First-principles data

At the GGA-PBEsol level, a neutral Al vacancy in Sc2Ga8Al in P4/mmm (44-atom cell) shows a density of electronic states g(E) within roughly 0.4 eV on either side of the Fermi level of 0.352 states/eV per atom.
At the GGA-PBEsol level, Ge substituting for Al in Sr3Pt4Al4 in I-42m (1 in 12) shows a density of electronic states g(E) within roughly 0.4 eV on either side of the Fermi level of 0.449 states/eV per atom.
At the HSE06 hybrid DFT level, the point defect Au_Nb in Nb2AlC MAX phase (sublattice concentration 1/16) shows a density of electronic states g(E) within roughly 0.4 eV on either side of the Fermi level of 0.303 states/eV per atom.
According to GGA-PBEsol, the neutral point defect Va_Ca in Ba3CaMg2 in No. 123 (24-atom simulation cell) has a density of electronic states g(E) within roughly 0.4 eV on either side of the Fermi level of 1.190 states/eV per atom.
At the HSE06 hybrid DFT level, In substituting for Ge (next to 2 Ge, 3 Si, 3 Ti and 2 Zr) in ZrTi3Ge3Si5 in P2 (1 in 9) shows a density of electronic states g(E) within roughly 0.4 eV on either side of the Fermi level of 0.308 states/eV per atom.
At the HSE06 hybrid DFT level, Cd substituting for Ga in Nb6CrGa2 in P31m (1 in 6) shows a density of electronic states g(E) within roughly 0.4 eV on either side of the Fermi level of 0.662 states/eV per atom.
According to OFR2, a neutral Al-on-Sc antisite in ScAg3Al2 in P63/mmc (36-atom cell) has a density of electronic states g(E) within roughly 0.4 eV on either side of the Fermi level of 0.425 states/eV per atom.
According to r2SCAN meta-GGA, Au4SnSiSb2 in Imma has a density of electronic states g(E) within roughly 0.4 eV on either side of the Fermi level of 0.397 states/eV per atom and a max. Γ phonon freq. (computed cell) of 212.9 1/cm.
According to TM, a neutral In-on-Pd antisite in Zr2PtPdCu2In2 in P-4m2 (32-atom cell) has a density of electronic states g(E) within roughly 0.4 eV on either side of the Fermi level of 0.316 states/eV per atom.
According to r2SCAN+SOC, the point defect Ag_Cu in Sc4IrCu2Al in No. 166 (sublattice concentration 1/8) has a density of electronic states g(E) within roughly 0.4 eV on either side of the Fermi level of 0.566 states/eV per atom.
At the mBEEF level, a neutral Ge-on-Ti antisite in Hf3Ti3Ge2Si in P31m (27-atom cell) shows a density of electronic states g(E) within roughly 0.4 eV on either side of the Fermi level of 0.557 states/eV per atom.
At the HSE06 hybrid DFT level, Ba2MgSbO6 in No. 225 shows a density of electronic states g(E) within roughly 0.4 eV on either side of the Fermi level of 0.569 states/eV per atom.